With r2SCAN meta-GGA, we obtain for an O atom (bonded to 2 In and 1 Zn; 2.89 Å from the defect) at interstitial H (charge -1; as H on metal; nearest metals Ga at 1.7 Å, Zn at 1.7 Å, Zn at 3.4 Å, In at 3.6 Å and Zn at 3.6 Å) in low-density non-crystalline InGaZnO₄ (mass density 4.75 g/cm³) (remark: such values missed their lab check; a learned potential made the glass; usually not the lowest form at this charge) a C_Q (e²qQ/h) of ¹⁷O of 3.66 MHz and an asymmetry parameter of the nuclear quadrupole interaction of 0.39.
Calculations on an O atom (bonded to 3 Ga; 3.10 Å from the defect) at an O vacancy (charge +2; the missing O was bonded to 3 Ga; nearest metals Ga at 2.1 Å, Ga at 2.1 Å, Ga at 2.3 Å, Ga at 2.7 Å and Ga at 3.1 Å) in Ga₂O₃ with an amorphous structure with LAK on r2SCAN geometries (remark: such values missed their lab check; a learned potential made the glass) yield a C_Q (e²qQ/h) of ¹⁷O of 3.73 MHz.